Co(C4H6N8)(N3)2 [P-1, no. 2], (001) surface, N-terminated, with N, N and Co beneath, from the bulk band edges
functional: hybrid DFT (HSE06)
ionization potential: 7.24 eV

monoclinic ZrO2, oxygen-vacancy-assisted migration of oxygen-site chlorine, triply positive
functional: RPA+ on HSE06's orbitals
remark: this method missed its lab check
E_mig (within the (1 0 0) plane): 1.89 eV

HP2-SiS2, sulfur monovacancy, site 4e at 0.41 0.14 0.58
functional: r2SCAN with HSE06 band edges
ZPL energy for hole capture by the -1 charge state: 3.41 eV
reorganisation energy λ for hole capture by a centre of charge -1: 0.78 eV
mean phonon energy Eph for capture of a hole by the -1 charge state: 36 meV
lower limit on the Huang–Rhys factor for hole capture by a center of charge -1: 21.6
classical hole capture barrier from the configuration coordinate diagram (initial charge -1): 2.22 eV
free-to-bound emission peak (radiative hole capture, initial q = -1): 2.63 eV

InGaZnO4 [P2/m, no. 10], silicon–silicon complex (Si_Ga–Si_Ga), an ordered alloy
functional: DFT (r2SCAN)
binding energy of the complex (positive means attraction) for Si_Ga (q = +1) + Si_Ga (q = +1) ⇌ (Si_Ga–Si_Ga) (q = +2): 0.10 eV

Si, gold–silicon complex (Au_Si–Si_i)
functional: hybrid DFT (HSE06)
remark: Au_Si–Si_i(+1) has rearranged away from the named sites; Au_Si–Si_i(0) has rearranged away from the named sites
metastable trap level Et − Ev (+/0): 0.95 eV
metastable donor ionization energy (+/0): 0.19 eV

monoclinic HfO2 [P21/c, no. 14], carbon–copper complex (C_O–Cu_i)
functional: hybrid DFT (HSE06)
remark: the host may rearrange around C_O–Cu_i(-3); a level of C_O–Cu_i may be missing
binding energy of the complex (positive means attraction) for C_O (q = -2) + Cu_i (q = -1) ⇌ (C_O–Cu_i) (q = -3): 0.58 eV

BaMo6S8 [R-3]
functional: DFT (r2SCAN)
formation energy: -1.06 eV atom⁻¹

Na2Hf(OH)6 [R-3], (10-11) surface, ending in H over O and Na
functional: r2SCAN+rVV10
isotropic surface stress f (tensile positive): 0.1 N/m

EuAl2Ge2 [P-3m1, no. 164], (10-10) surface, terminated by a half-occupied layer of Eu, with AlGe beneath
functional: DFT (r2SCAN)
μ_loc (topmost Eu atoms): 6.91 μB

Rb2Pd3Se4 [Fddd, no. 70], selenium-site nitrogen, in the growth that favours it most
functional: r2SCAN+rVV10 with HSE06 band edges
formation energy (EF = Eg/2): 3.19 eV

KNa2BO3 [Pmmn], Ba on K's site
functional: r2SCAN with HSE06 band edges
trap level Et − Ev (+/0): 4.51 eV
donor ionization energy (+/0): 0.17 eV

MgCl2 [R-3m]
functional: r2SCAN+rVV10
relaxation strain of the exfoliated layer: 0.0 %
bulk interlayer spacing: 5.84 Å
minimum interatomic separation between neighbouring layers: 3.74 Å